HSE06 gives Ga on Ag's site in chalcopyrite AgGaSe2 [I-42d] (remark: further charges may be stable) a transition level ε(2+/+) measured from the VBM of 1.09 eV, a transition level ε(2+/+) measured down from the CBM of 0.35 eV, a transition level ε(+/0) measured from the VBM of 1.10 eV and a transition level ε(+/0) measured down from the CBM of 0.34 eV. DD-RSH-CAM gives S on N's site in Zr3O3N2 [Cmcm] a transition level ε(+/-) measured from the VBM of 4.19 eV, a transition level ε(+/-) measured down from the CBM of 0.62 eV, a transition level ε(-/3-) measured from the VBM of 4.24 eV and a transition level ε(-/3-) measured down from the CBM of 0.57 eV. r2SCAN+rVV10 with HSE06 band edges predicts that a vacant selenium site in Zr2Se3S [#31] (Wyckoff position 2a (0, 0.75, 0.37)) (remark: further charges may be stable) has a transition level ε(2+/+) measured from the VBM of 0.99 eV and a transition level ε(2+/+) measured down from the CBM of 0.18 eV. r2SCAN+rVV10 with HSE06 band edges predicts that C on P's site in Ba2CaAl2P4 [C2/m] (site 4i at 0.21 0 0.17) has a transition level ε(0/-) measured from the VBM of 0.04 eV and a transition level ε(0/-) measured down from the CBM of 0.97 eV. HSE06 predicts that N on O's site in Sr2GeO4 [P21/c] (site 4e at 0.28 0.52 0.06) has a transition level ε(3+/2+) measured from the VBM of 0.46 eV, a transition level ε(3+/2+) measured down from the CBM of 5.06 eV, a transition level ε(2+/+) measured from the VBM of 1.11 eV, a transition level ε(2+/+) measured down from the CBM of 4.41 eV, a transition level ε(+/0) measured from the VBM of 2.33 eV and a transition level ε(+/0) measured down from the CBM of 3.19 eV. r2SCAN with HSE06 band edges predicts that a vacant indium site in calcium indate [#227] has a transition level ε(2-/3-) measured from the VBM of 2.33 eV and a transition level ε(2-/3-) measured down from the CBM of 1.23 eV. HSE06 predicts that an interstitial argon atom in B-tantala [#15] has a transition level ε(3+/2+) measured from the VBM of 1.59 eV, a transition level ε(3+/2+) measured down from the CBM of 3.11 eV, a transition level ε(2+/0) measured from the VBM of 1.67 eV and a transition level ε(2+/0) measured down from the CBM of 3.04 eV. DD-RSH-CAM predicts that a vacant nitrogen site in calcium azide [#70] (16g site at (0.12, 0.12, 0.5)) has a transition level ε(+/0) measured from the VBM of 4.75 eV, a transition level ε(+/0) measured down from the CBM of 1.80 eV, a transition level ε(0/-) measured from the VBM of 6.14 eV and a transition level ε(0/-) measured down from the CBM of 0.41 eV.